Simulation summary

[r²SCAN] rhombohedral Ag₇CuF₁₂ (R-3): J_s = 0.16 T, Fermi-level spin polarization = -100 %
[r²SCAN] tetragonal MgNb₄Ru₅ (P4/mmm): J_s = 0.063 T, Fermi-level spin polarization = 44 %
[r2SCAN+rVV10] cubic Cs₂AgEuCl₆ (Fm-3m): J_s = 0.23 T, Fermi-level spin polarization = 100 %
[r²SCAN] orthorhombic Sc₆Mg₂Co (Amm2): J_s = 0.091 T, Fermi-level spin polarization = -7 %